r²SCAN+rVV10 predicts that C₆H₈Br₂HgN₂ (P1̄) has an electron density of states mass of 6.9 m_e, an effective density of conduction states at 300 K of 4.6e+20 per cm³, a distance to the next conduction band of 0.01 eV, a hole mass of 2.0 m_e, a hole density of states mass of 2.6 m_e and an effective density of valence states at 300 K of 1.1e+20 per cm³. r²SCAN gives K₅AlW₆O₂₂ (C2) a calculated band gap of 4.10 eV. r²SCAN+rVV10 predicts that CsPa₂Br₈ (P1̄) has an energy of formation of -1.68 eV per atom. r²SCAN predicts that LaMg₂GaSn (I4mm) has a states at Fermi level with spin-orbit coupling of 0.59 per eV per atom. r²SCAN gives silver lanthanum tungstate (P1̄) a field gradient Vzz (W) of -28.1 ×10²¹ V/m² and a field gradient's asymmetry (W) of 0.56. r²SCAN+rVV10 predicts that Na₂CdGeS₄ (I4̄) has an electrons per atom (filled shells, Cd 4d) of 10, a band centre from the valence band top (filled shells, Cd 4d) of -7.34 eV, an electrons per atom (filled shells, Ge 4s) of 1.2, a band centre from the valence band top (filled shells, Ge 4s) of -9.71 eV, an electrons per atom (filled shells, Ge 4p) of 2.2 and an electrons per atom (filled shells, S 3p) of 4.9. r²SCAN+rVV10 shifted to the HSE06 gap gives TlNF (P2₁/c) a refractive index at 589 nm (at 4° from a) of 1.79, a refractive index at 589 nm (along b) of 1.89 and a refractive index at 589 nm (nearly perpendicular to the ab plane) of 1.91. r²SCAN predicts that CaBiGa₂O₆ (R3) has a mean electron mass of 0.72 electron masses.